{"formula": "Nb₂CS MAX phase", "case": "dilute-limit Si incorporation", "xc": "r²SCAN", "remark": "it replaces S", "enthalpy of solution at saturation [eV]": 0.94, "ΔV on adding the solute [Å³ per solute atom]": 0.7}
{"formula": "SnAg₂TeSe₂", "sg": "Cmc2₁", "case": "Va_Ag defect", "xc": "DD-RSH-CAM", "transition level ε(0/-) measured from the VBM [eV]": 0.07, "transition level ε(0/-) measured down from the CBM [eV]": 0.91}